{"compound": "beta-quartz GeO2", "space_group": "P6222", "method": "GLLB-SC", "remark": "doubtful", "hole effective mass (harmonic mean over directions) [m0]": 4.146}
{"compound": "orthorhombic BaIr2Ga5", "space_group": "No. 71", "method": "GGA-PBEsol", "Debye temperature from elastic constants [K]": 240.8}
{"compound": "Sr2Mg2ZnIn3Si4", "space_group": "Cm", "method": "HSE", "formation enthalpy [eV/atom]": -0.13}
{"compound": "monoclinic Cr3W6Re2", "space_group": "No. 12", "method": "r²SCAN", "electronic density of states near the Fermi level (within about 0.4 eV) [states/eV per atom]": 0.755}
{"compound": "TiPt4Te10", "space_group": "C2/m", "system": "at 3 GPa", "method": "rev-vdW-DF2", "cell volume per atom [Å³/atom]": 24.5}
{"compound": "rhombohedral Be2Mg3Se2Te3", "space_group": "No. 160", "system": "-2% biaxial strain in the (0001) plane", "method": "HSE", "cell length a [angstrom]": 4.077, "c lattice constant [angstrom]": 53.02, "volumetric mass density [g/cc]": 4.122, "average nearest-neighbor distance [angstrom]": 2.490, "shortest Te–neighbor distance in the first coordination shell [angstrom]": 2.415, "maximum distance from Te to its first-shell neighbors [angstrom]": 2.785}
{"compound": "orthorhombic Fe3Ir2PdNi6", "space_group": "No. 25", "system": "+2.4% biaxial strain in the (001) plane, other dimensions held", "method": "GGA-PBEsol", "electronic density of states near the Fermi level (within about 0.4 eV) [states/eV per atom]": 1.049, "spin polarization around the Fermi energy [%]": -28.80, "maximum local spin moment [μ_B]": 3.027, "strain energy [meV atom⁻¹]": 20.01, "average in-plane normal stress (+ tensile, − compressive) [GPa]": 10.81}
{"compound": "CrAg3Te4", "space_group": "P-43m", "method": "r²SCAN", "electronic density of states near the Fermi level (within about 0.4 eV) [states/eV per atom]": 0.565, "spin polarization around the Fermi energy [%]": 20.36, "maximum local spin moment [μ_B]": 2.840}
{"compound": "KRuO3", "space_group": "P21/c", "system": "+0.5% biaxial strain in the (001) plane", "method": "optPBE-vdW", "maximum local spin moment [μ_B]": 0.613}
{"compound": "rhombohedral TiNb3S6Se2", "space_group": "No. 166", "method": "GGA-PBEsol", "formation enthalpy [eV/atom]": -1.08}
{"compound": "VSn2Se6", "space_group": "C2/m", "system": "+1% uniaxial strain along [010]", "method": "r²SCAN+D3(BJ)", "cell volume per atom [Å³/atom]": 24.3}
{"compound": "orthorhombic Cu2CdSiSe2Te2", "space_group": "No. 42", "method": "PET-OMAD-S (machine-learned potential)", "formation enthalpy [eV/atom]": -0.23}